| compound | symmetry | case | method | remark | result |
|---|---|---|---|---|---|
| barium ruthenium oxide (BaRuO4) | P21/c, No. 14 | - | r²SCAN | - | largest atomic moment 0.79 μB; magnetisation 0.00 T; lead of parallel spins over the best other order -5 meV per magnetic atom |
| RaAl(BO3)F2 | P-62c, No. 190 | - | an optimally tuned hybrid with spin-orbit coupling | - | calculated band gap 9.70 eV |
| Ca2In3Sn3 intermetallic | Pmmm, No. 47 | - | r²SCAN | - | formation energy -0.40 eV/atom |
| Mg2NF | I41/amd | - | phonons at Γ and the response to a field (r²SCAN+rVV10) | - | static permittivity, as AMSET was given it 10.0; polar phonon's effective energy 68 meV |
| scandium indium oxide (ScInO3) | R-3, No. 148 | - | full matrix elements in PBEsol, on HSE06's bands | - | electron mobility from full matrix elements 170 cm²/(V s); hole mobility from full matrix elements 7 cm²/(V s) |
| Sr3CaSi8 | R32 | (10-10) surface | r²SCAN | - | surface energy 0.79 J/m2 |
| Sr2Pb2CuFeO6 | Pnc2, No. 30 | - | r²SCAN+U | - | free path beyond which half of the heat is carried at 300 K by the Boltzmann equation in r2SCAN+U 14.0 nm; share of the heat-carrying phonons' scattering that is by four-phonon collisions at 300 K by the Boltzmann equation in r2SCAN+U 12.3 % |
| defect zincblende Si3P4 | - | - | r²SCAN | - | electronic permittivity by r2SCAN 11.58 |
| ν-dysprosium orthoborate | - | - | r²SCAN | - | volume 11.0 Å³/atom |
| chalcopyrite copper gallium ditelluride | - | - | r²SCAN's bands fitted to HSE06's (with spin-orbit coupling) | - | band gap of the bands used, in HSE06 with spin-orbit coupling 1.11 eV |
| zinc indium telluride (Zn5In2Te8) | I-4m2, No. 119 | - | Boltzmann equation in r²SCAN+rVV10 | - | share of the lattice thermal conductivity that is tunnelling between modes at 300 K by the Boltzmann equation in r2SCAN 2.10 %; ratio of the best direction's lattice thermal conductivity to the worst's at 300 K by the Boltzmann equation in r2SCAN 1.02; lattice thermal conductivity in its worst direction at 300 K by the Boltzmann equation in r2SCAN 4.50 W/(m K); mean width of the phonons, as a share of their frequency, at 300 K by the Boltzmann equation in r2SCAN 1.30 %; mean lattice thermal conductivity at 300 K by the Boltzmann equation in r2SCAN 4.56 W/(m K) |
| Gd2W4O15 | P21/c | - | HSE06, on the structure from r²SCAN+U | - | electronic permittivity 3.18 |
| La2N | R-3m | - | r²SCAN, from the optical spectrum | - | plasma energy of the free electrons 2.96 eV |
| Cd2SnSiAs4 | I-4, No. 82 | - | r²SCAN | - | bulk modulus 61 GPa |
| calcium hafnium oxide (CaHf5O11) | Cmcm, No. 63 | - | r²SCAN | - | calculated band gap 4.74 eV |
| cadmium beryllium selenide (CdBeSe2) | Pna21, No. 33 | - | r²SCANh | - | calculated band gap 2.95 eV |
| Fe13Co3 | Pm-3m | (221) surface | r²SCAN | - | surface energy 2.78 J/m2 |
| magnesium thioaluminate | R-3m, No. 166 | - | r²SCAN+rVV10 | - | bulk modulus 43 GPa |
| Y3Cu2Ga | Cmcm | (113) surface | r²SCAN | - | surface energy 1.10 J/m2 |
| Ba8AuN4 | R-3m | - | r²SCAN+rVV10 | - | net magnetic moment 0.00 μB/atom |
| Y4Te2SeS4 | C2/m | - | r²SCAN+rVV10 | - | volume 26.5 Å³/atom |
| Cu5Au6In intermetallic | P2/m, No. 10 | - | r²SCAN | - | density 14.57 g/cm³; energy above competing phases 27 meV/atom; cohesive energy 3.60 eV/atom; states at Fermi level 0.29 per eV per atom |
| lead bismuth selenide (PbBi2Se4) | R-3m, No. 166 | - | perturbation theory (r²SCAN) | - | electronic permittivity, as AMSET was given it 16.0 |
| rubidium bichromate | C2/c, No. 15 | (100) slab, no spin | r²SCAN | - | surface energy 0.15 J/m2 |
| HfGeO4 | I41/a | - | PBE0 | - | formation energy -2.70 eV/atom |
| Lu4MgGe4 | Pnma | - | r²SCAN, harmonic | - | root-mean-square displacement of Ge along one axis at 298 K by r2SCAN 0.0854 Å |
| Sr3Ga2O6 | I4/mmm | - | Boltzmann equation in r²SCAN | - | share of the lattice thermal conductivity that is tunnelling between modes at 300 K by the Boltzmann equation in r2SCAN 9.65 %; ratio of the best direction's lattice thermal conductivity to the worst's at 300 K by the Boltzmann equation in r2SCAN 1.37; lattice thermal conductivity in its worst direction at 300 K by the Boltzmann equation in r2SCAN 4.54 W/(m K); mean width of the phonons, as a share of their frequency, in r2SCAN at 300 K 3.0 %; mean lattice thermal conductivity in r2SCAN at 300 K 5.65 W/(m K) |
| η-Hf3N2 | R-3m, No. 166 | - | r²SCAN | - | volume 13.9 Å³/atom |
| Fe2Ir intermetallic | Cmcm, No. 63 | - | r²SCAN, with independent particles | - | film's extinction coefficient k at 193 nm 1.88; film's refractive index n at 193 nm 1.16; thickness for an optical density of 3 at 193 nm 59 nm |
| Zr5Rh2 | C2/c | - | r²SCAN, for the best-conducting or the mean polarisation | above a zero of ε1 at 2.93 eV that is too damped to count | energy of the lowest plasmon for the best-conducting or the mean polarisation 14.64 eV |
| zinc nickel oxide (ZnNi9O10) | P-1, No. 2 | - | r²SCAN+U | - | mean linear thermal expansion at 300 K in the full quasi-harmonic approximation by r2SCAN+U 10.3 10⁻⁶/K; share of the positive part of the expansion at 300 K that modes with a negative Grüneisen parameter cancel, by r2SCAN+U 0.00 % |
| Ag2CdSiS4 | Pmn21 | - | r²SCAN+rVV10 | - | net magnetic moment 0.00 μB/atom |